## Ni2Al3 (P-3m1), D513 structure, in tension along [0001], other stresses relaxed
r2SCAN meta-GGA results
interatomic distance of the most elongated Ni-Al neighbor pair at 12.5% strain in tension: 2.776 Å
interatomic distance of the most elongated Ni-Al neighbor pair at 15% strain in tension: 2.848 Å
interatomic distance of the most elongated Ni-Al neighbor pair at 17.5% strain in tension: 2.921 Å
interatomic distance of the most elongated Ni-Al neighbor pair at 20% strain in tension: 3.010 Å
interatomic distance of the most elongated Ni-Al neighbor pair at 22.5% strain in tension: 3.105 Å
interatomic distance of the most elongated Ni-Al neighbor pair at 25% strain in tension: 3.194 Å